Calculated properties

RhPdIn2 (P4/mmm) by r²SCAN -> Bader volume averaged over Rh sites 18.3 Å3, Bader volume averaged over Pd sites 18.3 Å3, Bader volume averaged over In sites 15.6 Å3
orthorhombic HfPdAl2 (Cmcm, No. 63) by r²SCAN -> Bader volume averaged over Hf sites 15.7 Å3, Bader volume averaged over Pd sites 28.4 Å3, Bader volume averaged over Al sites 11.5 Å3
CsCoRhCl6 (C2) by r2SCAN+U+rVV10 -> Bader volume averaged over Cs sites 38.4 Å3, Bader volume averaged over Co sites 10.5 Å3, Bader volume averaged over Rh sites 13.2 Å3, Bader volume averaged over Cl sites 28.3 Å3
orthorhombic La2AgAlSe5 (Cmc21, No. 36) by r2SCAN+rVV10 -> Bader volume averaged over Ag sites 19.3 Å3, Bader volume averaged over La sites 21.6 Å3, Bader volume averaged over Al sites 6.3 Å3, Bader volume averaged over Se sites 30.6 Å3
ThPt3Si (I4mm) by r²SCAN -> Bader volume averaged over Th sites 20.1 Å3, Bader volume averaged over Pt sites 21.0 Å3, Bader volume averaged over Si sites 8.8 Å3
Li4SnS4 (Pnma) by r²SCAN -> Bader volume averaged over Li sites 3.8 Å3, Bader volume averaged over Sn sites 18.2 Å3, Bader volume averaged over S sites 36.3 Å3
orthorhombic Y2Fe3Ge4 (Cmce, No. 64) by r²SCAN -> Bader volume averaged over Y sites 15.0 Å3, Bader volume averaged over Fe sites 13.9 Å3, Bader volume averaged over Ge sites 20.3 Å3
orthorhombic CaTaO2N (calcium tantalum oxynitride) (Pmc21, No. 26) by r²SCAN -> Bader volume averaged over Ca sites 11.6 Å3, Bader volume averaged over Ta sites 9.4 Å3, Bader volume averaged over O sites 13.0 Å3, Bader volume averaged over N sites 14.3 Å3
tetragonal Pd5GeSb (P4/mmm, No. 123) by r²SCAN -> Bader volume averaged over Pd sites 16.7 Å3, Bader volume averaged over Ge sites 12.7 Å3, Bader volume averaged over Sb sites 17.6 Å3
monoclinic RhZnAl3 (P21/c, No. 14) by r²SCAN -> Bader volume averaged over Rh sites 28.5 Å3, Bader volume averaged over Zn sites 17.2 Å3, Bader volume averaged over Al sites 9.7 Å3
orthorhombic PbZrS3 (Pnma, No. 62) by r²SCAN -> Bader volume averaged over Pb sites 25.6 Å3, Bader volume averaged over Zr sites 12.5 Å3, Bader volume averaged over S sites 28.3 Å3
monoclinic Ba2P7Cl (P21/m, No. 11) by r2SCAN+rVV10 -> Bader volume averaged over Ba sites 27.2 Å3, Bader volume averaged over P sites 23.7 Å3, Bader volume averaged over Cl sites 32.0 Å3
tetragonal NiCu (I41/amd, No. 141) by r²SCAN -> Bader volume averaged over Ni sites 11.0 Å3, Bader volume averaged over Cu sites 10.8 Å3
Ba2Ag3In4Sn (P-4m2) by r²SCAN -> Bader volume averaged over Ba sites 28.7 Å3, Bader volume averaged over Ag sites 26.5 Å3, Bader volume averaged over In sites 27.1 Å3, Bader volume averaged over Sn sites 30.9 Å3
orthorhombic Ba3InGaGe2 (Imm2, No. 44) by r²SCAN -> Bader volume averaged over Ba sites 31.5 Å3, Bader volume averaged over In sites 31.3 Å3, Bader volume averaged over Ga sites 26.6 Å3, Bader volume averaged over Ge sites 39.1 Å3
tetragonal Sc2ZrRh5Ge2 (P4/mbm, No. 127) by r²SCAN -> Bader volume averaged over Sc sites 10.9 Å3, Bader volume averaged over Zr sites 13.2 Å3, Bader volume averaged over Rh sites 20.1 Å3, Bader volume averaged over Ge sites 13.7 Å3